DFT results

RhAgCu4 (P4/mmm)
functional: GGA-PBEsol
remark: without LO-TO splitting
highest zone-center phonon frequency: 251 cm⁻¹

InSiCN (P3m1)
functional: r²SCAN
remark: without LO-TO splitting
highest zone-center phonon frequency: 820 cm⁻¹

Nb2Cr3Mo (R-3m), +0.5% biaxial strain in the (0001) plane
functional: PET-OMat-S (machine-learned potential)
remark: without LO-TO splitting
highest zone-center phonon frequency: 375 cm⁻¹

Sn7Si (R3m)
functional: GFN1-xTB (tight binding)
remark: without LO-TO splitting
highest zone-center phonon frequency: 323 cm⁻¹

vanadium(IV) oxide(R)
functional: HSE12s
remark: without LO-TO splitting
highest zone-center phonon frequency: 847 cm⁻¹
experimental value: VO2 (low-temperature phase, P21/c): highest zone-centre phonon 710 cm⁻¹ (infrared-active, E perpendicular to a_m, infrared spectroscopy)

NaO3 (sodium ozonide) (P21)
functional: r²SCAN
remark: without LO-TO splitting
highest zone-center phonon frequency: 1083 cm⁻¹

ZrPdSi (P-62m)
functional: GGA-PBEsol
remark: without LO-TO splitting
highest zone-center phonon frequency: 364 cm⁻¹

WTaAl2 (Cmmm)
functional: GGA-PBEsol
remark: without LO-TO splitting
highest zone-center phonon frequency: 359 cm⁻¹

Al2BiSbTe4 (P2/m)
functional: HSE
remark: without LO-TO splitting
highest zone-center phonon frequency: 247 cm⁻¹

RbCsS (F-43m)
functional: DFT-LDA
remark: without LO-TO splitting
highest zone-center phonon frequency: 170 cm⁻¹

CaIn2O4 (calcium indium oxide) (Cmcm)
functional: HSE
remark: without LO-TO splitting
highest zone-center phonon frequency: 640 cm⁻¹

Zn2PS4 (I-42m)
functional: PET-OMat-S (machine-learned potential)
remark: without LO-TO splitting
highest zone-center phonon frequency: 351 cm⁻¹

Bi2O2Se (bismuth oxyselenide) (I4/mmm), at 5 GPa
functional: GGA-PBEsol
remark: without LO-TO splitting
highest zone-center phonon frequency: 458 cm⁻¹

Zn3BiI3 (Pm), on the lattice of Zn3SbI3
functional: r²SCAN
remark: without LO-TO splitting
highest zone-center phonon frequency: 221 cm⁻¹

AgAlS2 (silver aluminum disulfide) (P3m1), -3% biaxial strain in the (0001) plane
functional: r²SCAN
remark: without LO-TO splitting
highest zone-center phonon frequency: 474 cm⁻¹

beta-ethanedioic acid, at 1 GPa
functional: MACE-MPA-0+D3(BJ) (machine-learned potential)
remark: doubtful: it relaxed to a cell whose proportions differ from the given one's by over 8%; without LO-TO splitting
highest zone-center phonon frequency: 2520 cm⁻¹

RhAs2 (rhodium diarsenide) (P21/c)
functional: r²SCAN
remark: without LO-TO splitting
highest zone-center phonon frequency: 296 cm⁻¹

B4NAs2Sb (I-42m), at 0.5 GPa
functional: r²SCAN
remark: without LO-TO splitting
highest zone-center phonon frequency: 803 cm⁻¹

BaSe2Te (Cc)
functional: r²SCAN
remark: doubtful: it relaxed to a cell whose proportions differ from the given one's by over 8%; without LO-TO splitting
highest zone-center phonon frequency: 218 cm⁻¹

InGaAl2O6 (R-3)
functional: GGA-PBEsol
remark: without LO-TO splitting
highest zone-center phonon frequency: 686 cm⁻¹

MgPt6Zn (Fm-3m)
functional: GGA-PBEsol
remark: without LO-TO splitting
highest zone-center phonon frequency: 294 cm⁻¹

LiCu3TiSe4 (P-43m)
functional: WC
remark: without LO-TO splitting
highest zone-center phonon frequency: 348 cm⁻¹

HfNb3Mo2N6 (P3m1)
functional: GGA-PBEsol
remark: without LO-TO splitting
highest zone-center phonon frequency: 651 cm⁻¹

ZrMoTi2Si4 (Pm)
functional: PET-OMAD-S (machine-learned potential)
remark: without LO-TO splitting
highest zone-center phonon frequency: 435 cm⁻¹

Sc2CuSi2 (P4/mbm)
functional: HSE
remark: without LO-TO splitting
highest zone-center phonon frequency: 419 cm⁻¹

Sr2Zn3O5 (Immm)
functional: PET-OMat-S (machine-learned potential)
remark: without LO-TO splitting
highest zone-center phonon frequency: 567 cm⁻¹

CdHg2Zn2Se5 (Imm2)
functional: PET-OMAD-S (machine-learned potential)
remark: without LO-TO splitting
highest zone-center phonon frequency: 212 cm⁻¹

AlP (aluminium phosphide) (P42/mnm), -3% biaxial strain in the (100) plane
functional: SG4
remark: without LO-TO splitting
highest zone-center phonon frequency: 475 cm⁻¹

Sn2GePb5 (Cmm2), +1% biaxial strain in the (001) plane
functional: r²SCAN
remark: without LO-TO splitting
highest zone-center phonon frequency: 183 cm⁻¹

Mg3Cu2In (P4/mmm), on the lattice of Mg3Au2In
functional: HSE
remark: without LO-TO splitting
highest zone-center phonon frequency: 268 cm⁻¹

LuIr4Au (F-43m)
functional: r²SCAN
remark: without LO-TO splitting
highest zone-center phonon frequency: 254 cm⁻¹

KPbIrH6 (P3m1)
functional: r²SCAN
remark: without LO-TO splitting
highest zone-center phonon frequency: 2059 cm⁻¹